Simulation summary

## PbSnSi2 [No. 160]
DFT (r2SCAN) results
ΔH_f: 0.30 eV/atom

## Pb3ZnSTe3 [R3m]
optB86b-vdW results
remark: doubtful: it includes the strain energy of another functional's geometry
ΔH_f: -0.39 eV/atom